| crystal | case | functional | ¹³C Fermi contact term a [MHz] | ¹³C anisotropic hyperfine parameter b (A∥ = a + 2b) [MHz] | N↑ − N↓ in the atom's Voronoi cell [electrons] |
|---|---|---|---|---|---|
| cubic diamond (carbon) | substitutional Sc atom, charge 0, spin 1/2, about Cs symmetry, nucleus: C with 4 C at 1.52 to 1.54 Å, 3.63 Å from the atom with the most spin, mean of 2 alike | DD-PBE0 on HSE06 geometries | 7.11 | 1.18 | 0.008 |